ZnPbTe$_2$ (P$\bar{4}$m2, No. 115) was studied in RPA@r2SCAN (remark: doubtful: the cell and its end members may not have kept one structure), where its E$_{mix}$ (ref. ZnTe and PbTe, both F$\bar{4}$3m) equals 61.95 meV/atom.